Simulation summary

garnet-type Zn<sub>3</sub>Ca<sub>3</sub>Te<sub>2</sub>O<sub>12</sub>, F at the O position (F<sub>O</sub>), at the defect's most favorable μ limit / r2SCAN with HSE06 band edges (remark: further charges may be stable) / E<sub>f</sub>(q = +1, E<sub>F</sub> = E<sub>VBM</sub>) -1.69 eV / E<sub>f</sub>(q = 0, E<sub>F</sub> = E<sub>VBM</sub>) 1.66 eV / E<sub>f</sub>(q = -1, E<sub>F</sub> = E<sub>VBM</sub>) 4.97 eV
ThOSe [P4/nmm, #129], F at the Se position (F<sub>Se</sub>), at the defect's most favorable μ limit / r2SCAN with HSE06 band edges / E<sub>f</sub>(q = +1, E<sub>F</sub> = E<sub>VBM</sub>) -1.40 eV / E<sub>f</sub>(q = 0, E<sub>F</sub> = E<sub>VBM</sub>) 0.20 eV
orthorhombic ZnGeN<sub>2</sub>, Sm at the Zn position (Sm<sub>Zn</sub>), reservoirs: phases into which the host would decompose / r2SCAN with HSE06 band edges / E<sub>f</sub>(q = +1, E<sub>F</sub> = E<sub>VBM</sub>) -0.17 eV / E<sub>f</sub>(q = 0, E<sub>F</sub> = E<sub>VBM</sub>) 3.05 eV
Al<sub>2</sub>Ge<sub>2</sub>O<sub>7</sub> [C2/c, #15], Mg at the Al position (Mg<sub>Al</sub>), at the defect's most favorable μ limit / r2SCAN with HSE06 band edges / E<sub>f</sub>(q = +3, E<sub>F</sub> = E<sub>VBM</sub>) 0.23 eV / E<sub>f</sub>(q = 0, E<sub>F</sub> = E<sub>VBM</sub>) 2.30 eV / E<sub>f</sub>(q = -1, E<sub>F</sub> = E<sub>VBM</sub>) 3.66 eV
alpha-cristobalite GeO<sub>2</sub>, Li interstitial (Li<sub>i</sub>), at the defect's most favorable μ limit / r2SCAN with HSE06 band edges (remark: further charges may be stable) / E<sub>f</sub>(q = +1, E<sub>F</sub> = E<sub>VBM</sub>) -3.47 eV
Cd<sub>2</sub>TeSe [I-42d, #122], Te-site vacancy (V<sub>Te</sub>), at the defect's most favorable μ limit / r2SCAN+rVV10 with HSE06 band edges (remark: further charges may be stable) / E<sub>f</sub>(q = +2, E<sub>F</sub> = E<sub>VBM</sub>) -0.04 eV / E<sub>f</sub>(q = 0, E<sub>F</sub> = E<sub>VBM</sub>) 1.71 eV
tetragonal scheelite VBiO<sub>4</sub>, Cl at the O position (Cl<sub>O</sub>), at the defect's most favorable μ limit / r2SCAN with HSE06 band edges / E<sub>f</sub>(q = +1, E<sub>F</sub> = E<sub>VBM</sub>) -0.56 eV / E<sub>f</sub>(q = 0, E<sub>F</sub> = E<sub>VBM</sub>) 1.67 eV
Sn<sub>2</sub>O<sub>5</sub>S [P-42<sub>1</sub>c, #114], Cu interstitial (Cu<sub>i</sub>), at the defect's most favorable μ limit / r2SCAN with HSE06 band edges (remark: further charges may be stable) / E<sub>f</sub>(q = +2, E<sub>F</sub> = E<sub>VBM</sub>) -1.32 eV / E<sub>f</sub>(q = +1, E<sub>F</sub> = E<sub>VBM</sub>) -0.27 eV / E<sub>f</sub>(q = 0, E<sub>F</sub> = E<sub>VBM</sub>) 3.05 eV / E<sub>f</sub>(q = -1, E<sub>F</sub> = E<sub>VBM</sub>) 5.71 eV
Ge<sub>7</sub>Si<sub>25</sub> [P1, #1], H interstitial (H<sub>i</sub>), at the defect's most favorable μ limit / r2SCAN with HSE06 band edges / E<sub>f</sub>(q = +1, E<sub>F</sub> = E<sub>VBM</sub>) 1.63 eV / E<sub>f</sub>(q = 0, E<sub>F</sub> = E<sub>VBM</sub>) 2.61 eV / E<sub>f</sub>(q = -1, E<sub>F</sub> = E<sub>VBM</sub>) 2.88 eV
SrTeSe2 [Pm], F on Se's site, site 2c at 0.51 0.25 0.14, in the growth that favours it most / r2SCAN+rVV10 with HSE06 band edges / E<sub>f</sub>(q = +1, E<sub>F</sub> = E<sub>VBM</sub>) 1.12 eV / E<sub>f</sub>(q = -1, E<sub>F</sub> = E<sub>VBM</sub>) 2.32 eV
wurtzite BeTe [P63mc], Al on Be's site, in the growth that favours it most / r2SCAN with HSE06 band edges (remark: further charges may be stable) / E<sub>f</sub>(q = +1, E<sub>F</sub> = E<sub>VBM</sub>) -0.55 eV / E<sub>f</sub>(q = -1, E<sub>F</sub> = E<sub>VBM</sub>) 4.16 eV
SrBe2N2 [I4/mcm], Sr vacancy, in the growth that favours it most / r2SCAN with HSE06 band edges (remark: further charges may be stable) / E<sub>f</sub>(q = -1, E<sub>F</sub> = E<sub>VBM</sub>) 5.88 eV / E<sub>f</sub>(q = -2, E<sub>F</sub> = E<sub>VBM</sub>) 6.68 eV
CdHg<sub>2</sub>Te<sub>3</sub> [Cc, #9], Hg-site vacancy (V<sub>Hg</sub>), Wyckoff site 4a, (x, y, z) = (0, 0.08, 0), atomic chemical potentials minimizing the defect formation energy / r2SCAN+rVV10 with HSE06 band edges (remark: further charges may be stable) / E<sub>f</sub>(q = +2, E<sub>F</sub> = E<sub>VBM</sub>) 1.76 eV / E<sub>f</sub>(q = 0, E<sub>F</sub> = E<sub>VBM</sub>) 1.37 eV / E<sub>f</sub>(q = -2, E<sub>F</sub> = E<sub>VBM</sub>) 1.61 eV
La<sub>2</sub>SiO<sub>5</sub> [C2/c, #15], Pm at the La position (Pm<sub>La</sub>), 8f site at (0.15, 0.12, 0.83), most favorable growth conditions for the defect / r2SCAN with HSE06 band edges / E<sub>f</sub>(q = +3, E<sub>F</sub> = E<sub>VBM</sub>) -2.52 eV / E<sub>f</sub>(q = 0, E<sub>F</sub> = E<sub>VBM</sub>) 0.03 eV
SrSn2Cl6·5H2O [C2/c], In on Sn's site, in equilibrium with the phases into which the crystal would decompose / r2SCAN+rVV10 with HSE06 band edges / E<sub>f</sub>(q = +1, E<sub>F</sub> = E<sub>VBM</sub>) -1.06 eV / E<sub>f</sub>(q = 0, E<sub>F</sub> = E<sub>VBM</sub>) 1.32 eV / E<sub>f</sub>(q = -1, E<sub>F</sub> = E<sub>VBM</sub>) 3.24 eV
Te<sub>2</sub>Se [P6<sub>3</sub>mc, #186], Br at the Se position (Br<sub>Se</sub>), at the defect's most favorable μ limit / r2SCAN+rVV10 with HSE06 band edges / E<sub>f</sub>(q = +1, E<sub>F</sub> = E<sub>VBM</sub>) 0.06 eV / E<sub>f</sub>(q = 0, E<sub>F</sub> = E<sub>VBM</sub>) 0.86 eV / E<sub>f</sub>(q = -1, E<sub>F</sub> = E<sub>VBM</sub>) 2.00 eV
monoclinic LaTaO4 [P21/c], interstitial O, in the growth that favours it most / r2SCAN with HSE06 band edges (remark: further charges may be stable) / E<sub>f</sub>(q = -2, E<sub>F</sub> = E<sub>VBM</sub>) 7.17 eV
Ca3VN3 [Cmcm], interstitial H, in the growth that favours it most / r2SCAN with HSE06 band edges / E<sub>f</sub>(q = +1, E<sub>F</sub> = E<sub>VBM</sub>) -0.14 eV / E<sub>f</sub>(q = 0, E<sub>F</sub> = E<sub>VBM</sub>) 0.79 eV / E<sub>f</sub>(q = -1, E<sub>F</sub> = E<sub>VBM</sub>) 2.68 eV
Na3SbO3 [I-43m], Cr on Sb's site, in the growth that favours it most / r2SCAN with HSE06 band edges / E<sub>f</sub>(q = +2, E<sub>F</sub> = E<sub>VBM</sub>) 0.31 eV / E<sub>f</sub>(q = +1, E<sub>F</sub> = E<sub>VBM</sub>) 0.06 eV / E<sub>f</sub>(q = 0, E<sub>F</sub> = E<sub>VBM</sub>) 1.26 eV / E<sub>f</sub>(q = -1, E<sub>F</sub> = E<sub>VBM</sub>) 4.49 eV
ZrPtBa<sub>2</sub>O<sub>6</sub> [Fm-3m, #225], O self-interstitial (O<sub>i</sub>), at the defect's most favorable μ limit / r2SCAN with HSE06 band edges (remark: further charges may be stable) / E<sub>f</sub>(q = 0, E<sub>F</sub> = E<sub>VBM</sub>) 3.03 eV / E<sub>f</sub>(q = -1, E<sub>F</sub> = E<sub>VBM</sub>) 5.50 eV / E<sub>f</sub>(q = -2, E<sub>F</sub> = E<sub>VBM</sub>) 8.15 eV
wurtzite-stannite HgCu<sub>2</sub>GeS<sub>4</sub> [Pmn2<sub>1</sub>, #31], La at the Hg position (La<sub>Hg</sub>), at the defect's most favorable μ limit / r2SCAN with HSE06 band edges / E<sub>f</sub>(q = +1, E<sub>F</sub> = E<sub>VBM</sub>) 0.78 eV / E<sub>f</sub>(q = 0, E<sub>F</sub> = E<sub>VBM</sub>) 1.96 eV / E<sub>f</sub>(q = -1, E<sub>F</sub> = E<sub>VBM</sub>) 3.77 eV
beta-CaSiO<sub>3</sub> [P-1, #2], Er at the Ca position (Er<sub>Ca</sub>), Wyckoff position 2i (0.03, 0.25, 0.01), at the chemical potential limit that most favours the defect / r2SCAN with HSE06 band edges / E<sub>f</sub>(q = +1, E<sub>F</sub> = E<sub>VBM</sub>) -4.08 eV / E<sub>f</sub>(q = -1, E<sub>F</sub> = E<sub>VBM</sub>) 8.10 eV
Na<sub>8</sub>GeAs<sub>4</sub> [Fd-3m, #227], Nd at the Na position (Nd<sub>Na</sub>), 16c site at fractional coordinates (0, 0, 0), growth optimized for forming this defect / r2SCAN with HSE06 band edges (remark: further charges may be stable) / E<sub>f</sub>(q = +2, E<sub>F</sub> = E<sub>VBM</sub>) -0.35 eV
TiZrBa<sub>2</sub>O<sub>6</sub> [Fm-3m, #225], Zr antisite on the Ba site (Zr<sub>Ba</sub>), at the defect's most favorable μ limit / r2SCAN with HSE06 band edges (remark: further charges may be stable) / E<sub>f</sub>(q = +2, E<sub>F</sub> = E<sub>VBM</sub>) -4.59 eV / E<sub>f</sub>(q = +1, E<sub>F</sub> = E<sub>VBM</sub>) -0.91 eV